oxygen-vacancy–fluorine complex near the interface of an amorphous HfO₂ film on amorphous SiO₂ (2.7 Å into the amorphous HfO2 from interface 1) was studied in r²SCAN (remark: one site in one model; includes a wider rearrangement of the stack; not checked against measurements), where its binding energy (positive if bound) relative to interstitial F 4.7 Å into the amorphous HfO2 (Fermi level at the CBM of amorphous HfO2) equals 0.63 eV.